First-principles data

- clean Si(001)-2x1 with its in-plane lattice constant changed by −3.0%, reaction PH3(g) → PH2* + H* (dissociative adsorption) at the two atoms of one dimer (bare Si and bare Si), lateral cell area of 2.22 nm²: r²SCAN+rVV10 (remark: not checked against measurements) adsorption energy before reaction (negative if bound) -1.30 eV, reaction energy (from the separated reactants to the product) -2.31 eV
- hydroxylated α-cristobalite SiO2(101) with 4.9 single silanols per nm², reaction Mg-O-H* + HfCl4 → Mg-O-HfCl3* + HCl (next cycle's ligand exchange; following O-H* + MgCp2 → O-Mg(C5H5)* + CpH and then O-Mg(C5H5)* + H2O → O-Mg(OH)* + CpH; the grafted Mg is bonded to two O and one OH of the surface), lateral cell area of 1.63 nm²: rev-vdW-DF2//r²SCAN+rVV10 (remark: not checked against measurements; other bonds change too; the reference surface relaxed to a lower form) adsorption energy before reaction (negative if bound) -1.83 eV, reaction energy (from the separated reactants to the separated products) -0.05 eV, reaction energy (from the separated reactants to the adsorbed products, before desorption) -0.51 eV, desorption energy of the gaseous product 0.46 eV